Crystal	Space group	Case	Method	Result
(H$_{3}$O)Zr$_{2}$(PO$_{4}$)$_{3}$	#5	-	r²SCAN	average QTAIM atomic volume of Zr 10.0 Å3; average QTAIM atomic volume of H 1.7 Å3; average QTAIM atomic volume of P 2.8 Å3; average QTAIM atomic volume of O 17.0 Å3
La4RhIr2	C2/m	-	r²SCAN	interband contribution to ε$_{2}$ at 3 eV 16; interband contribution to ε$_{2}$ at 5 eV 7.9
Y4ZnN3	P63/mmc	-	r²SCAN	B$_{0}$ 110 GPa
GeP	P-3m1	-	r²SCAN+rVV10	principal EFG component V$_{zz}$ at the Ge site -5.09 ×10²¹ V/m²; η$_{Q}$(Ge) 0.00; absolute value of the nuclear quadrupole coupling constant of germanium 24.1 MHz; maximum germanium nuclear quadrupole resonance (NQR) frequency 4.02 MHz; principal EFG component V$_{zz}$ at the P site 5.50 ×10²¹ V/m²; η$_{Q}$(P) 0.00
Mn$_{3}$Si$_{2}$Te$_{6}$	#163	-	r²SCAN+rVV10	m$_{h}$ (∥ ab) 0.37 m0; c-axis hole mass m$_{h}$,c 0.86 m0
Zr$_{2}$TiIn	#123	-	r²SCAN	rigidity modulus 42.5 GPa; Young's modulus E 111 GPa; Poisson's ratio (μ) 0.31; theoretical density 6.76 g/cm³; B 94.1 GPa; elastic anisotropy (universal index) 2.2
NdGdZn$_{2}$As$_{2}$O$_{2}$	#99	-	r²SCAN	ΔE to next VB (same spin) 0.00 eV
LiCaPaS4	Imma	-	r²SCAN+rVV10	splitting of the top two valence bands 0.38 eV
Nb$_{2}$Cr$_{2}$C$_{3}$	#12	-	r²SCAN	principal EFG component V$_{zz}$ at the Nb site 6.00 ×10²¹ V/m²; η$_{Q}$(Nb) 0.21; absolute value of the nuclear quadrupole coupling constant of niobium 46.4 MHz; maximum niobium nuclear quadrupole resonance (NQR) frequency 7.71 MHz; principal EFG component V$_{zz}$ at the Cr site -3.90 ×10²¹ V/m²; η$_{Q}$(Cr) 0.28
Sr$_{2}$Ni$_{3}$CuSi$_{2}$	#156	-	r²SCAN	formation energy per atom -0.46 eV per atom
KSb(CO$_{3}$)$_{2}$	#15	-	r²SCAN	electron effective mass in a direction tilted 4 degrees from the c axis 2.8 m0; m$_{e}$*[010] 10 m0; m$_{n}$* at 4° to the bc-plane normal 12 m0
MoCl4	P-31m	-	HSE	magnitude of the largest Mo magnetic moment within atomic spheres 1.30 μB
Y$_{2}$In$_{2}$AlSn$_{3}$	#47	-	r²SCAN	average QTAIM charge of Y 1.51 e; average QTAIM charge of In -0.38 e; average QTAIM charge of Al -0.23 e; average QTAIM charge of Sn -0.68 e
CaLaNi$_{6}$Pd$_{2}$B$_{2}$	#191	-	r²SCAN	intraband plasma frequency 3.19 eV; root mean square (RMS) electron velocity on the Fermi surface 4.65 ×10⁵ m/s; ρ$_{0λ}$ product 23.3 ×10⁻¹⁶ Ω m²; lowest plasma frequency ω$_{p}$ 2.33 eV; maximum Drude plasma frequency 4.43 eV; figure of merit ρλ along the optimal transport axis 12.5 ×10⁻¹⁶ Ω m²
CsIn2AcBr6	R3	-	r²SCAN+rVV10	average QTAIM atomic volume of Cs 40.5 Å3; average QTAIM atomic volume of In 34.1 Å3; average QTAIM atomic volume of Ac 26.8 Å3; average QTAIM atomic volume of Br 42.6 Å3
Ca$_{2}$AlRuO$_{6}$	#12	-	r²SCAN	calculated min. direct gap 1.29 eV
Ti$_{2}$Ta$_{2}$Mo$_{3}$	#12	-	r²SCAN	average QTAIM charge of Ti 1.11 e; average QTAIM charge of Ta 0.12 e; average QTAIM charge of Mo -0.82 e
Sr$_{2}$Ir$_{3}$Ge$_{5}$	#72	-	r²SCAN	strontium 4d density of states at the Fermi energy per eV per strontium atom 0.29; iridium 5d density of states at the Fermi energy per eV per iridium atom 0.41; germanium 4s density of states at the Fermi energy per eV per germanium atom 0.036; germanium 4p density of states at the Fermi energy per eV per germanium atom 0.29
Ag$_{4}$HfSe$_{4}$	#121	-	r²SCAN+rVV10	theoretical density 6.72 g/cm³
K4VF6	R-3c	-	r²SCAN+U	largest magnetic moment from the spin density integrated over an atomic sphere 2.27 μB; mean spin-splitting energy over the uppermost 1 eV of the occupied bands 0.000 eV; mean spin-splitting energy over the first 1 eV of the unoccupied bands 0.002 eV
PdGa$_{2}$I$_{6}$Br$_{2}$	#12	-	r²SCAN+rVV10	average QTAIM charge of Pd 0.18 e; average QTAIM charge of Ga 1.14 e; average QTAIM charge of I -0.24 e; average QTAIM charge of Br -0.50 e
Rb3MgHg2F9	P-3m1	-	r²SCAN	splitting of the top two valence bands 0.00 eV
YZn$_{11}$Ge	#12	-	r²SCAN	calculated band-gap energy 0.00 eV
Ca2Ir2InGa3	Cm	-	r²SCAN	calcium 3d density of states at the Fermi energy per eV per calcium atom 0.30; iridium 5d density of states at the Fermi energy per eV per iridium atom 0.47; indium 5s density of states at the Fermi energy per eV per indium atom 0.058; indium 5p density of states at the Fermi energy per eV per indium atom 0.47; gallium 4s density of states at the Fermi energy per eV per gallium atom 0.053; gallium 4p density of states at the Fermi energy per eV per gallium atom 0.46
Sc$_{4}$Ni$_{2}$Zn$_{5}$	#10	-	r²SCAN	interband contribution to ε$_{2}$ at 0.5 eV 121; interband contribution to ε$_{2}$ at 0.75 eV 56; interband contribution to ε$_{2}$ at 1 eV 34; interband contribution to ε$_{2}$ at 1.25 eV 29; interband contribution to ε$_{2}$ at 1.5 eV 21; interband contribution to ε$_{2}$ at 2 eV 14
KPbMnCl$_{6}$	#15	-	r²SCAN+U+rVV10	average electron effective mass 6.80 m0
Sc$_{5}$Ni$_{2}$Ru	#140	99Ru Mössbauer spectrum	r²SCAN	Ru isomer shift δ (vs. Ru metal) 0.28 mm/s; Ru quadrupole interaction eQV_zz -0.67 mm/s; principal EFG component V$_{zz}$ at the Ru site -8.67 ×10²¹ V/m²; η$_{Q}$(Ru) 0.00
Y$_{10}$RuAl$_{3}$	#194	-	r²SCAN	B$_{0}$ 54 GPa
HfAuZn	P63/mmc	-	r²SCAN	ε$_{1}$ at 633 nm 2.6; imaginary part of the relative permittivity at 633 nm 18
PbZrGeO$_{5}$	#15	-	r²SCAN	V/N 14.4 Å³/atom
EuPdSb	Pnma	-	r²SCAN	D(E$_{F}$) with spin-orbit interaction 1.33 per eV per atom
Hf$_{5}$MnRh$_{4}$	#123	-	r²SCAN	magnetic moment 0.00 μB/atom